compound; symmetry; theory; closest Si–Si contact distance [Å]; shortest Cu–Si bond length [Å]; shortest Sc–Si bond length [Å]; shortest Ca–Si bond length [Å]
CaSc2Cu4Si4; Immm; r2SCAN; 2.32; 2.44; 2.81; 2.91